First-principles data

cubic Ir2Au [Fd-3m], at the lattice parameters of Ni2Au | PBEsol | computed band gap 0.00 eV
tetragonal NaLiAg2HfS4 [P-42m], (001)-plane biaxial strain: +2%, cell clamped out of plane | PBEsol | computed band gap 1.70 eV
w-BN [P63mc], +2.4% uniaxial strain along [11-20], other dimensions held | HSE06 | computed band gap 6.54 eV [lab value: unstrained BN (phase not stated): band gap 6.4 eV (300 K, indirect)]
tetragonal TiVGe [I4/mmm] | AM05 | computed band gap 0.00 eV
triclinic AgInCl3Br [P1] | HISS+SOC | computed band gap 4.42 eV
tetragonal Sc3Pd2Mg [P4/mmm], at the lattice parameters of Sc3Pd2Zn | PBEsol+SOC | computed band gap 0.00 eV
orthorhombic Al3PSb2 [Pmm2] | LDA | computed band gap 0.41 eV
ZnTaN2 [I41/amd], on the lattice of MgTaN2 | PBEsol | computed band gap 0.00 eV
orthorhombic PbLaNaSeTe2 [Cmcm] | r²SCAN | computed band gap 1.44 eV
trigonal HgZn7S6Te2 [P3m1], (0001)-plane biaxial strain: +3%, cell clamped out of plane | HSE06 | computed band gap 0.94 eV
cubic CaMgAgY [F-43m], +2.4% uniaxial strain parallel to [110] | rMS-RPBEl | computed band gap 0.00 eV
monoclinic CuBSe2 [C2/m] | r2SCAN+SOC | computed band gap 0.00 eV
orthorhombic HfB [Cmcm] | HSEsol+SOC | computed band gap 0.00 eV [lab value: HfB (phase not stated): band gap 0 eV (a metal, no gap)]
GaAlN2 [R-3m], +2.25% uniaxial strain along [0001] | B1WC | computed band gap 3.03 eV
orthorhombic Cs2Pd2PtSe4 [Fmmm] | HSE06 | computed band gap 1.85 eV
monoclinic Be2Zn3CdSe2Te4 [C2], -1% uniaxial strain parallel to [100] | LDA | computed band gap 1.10 eV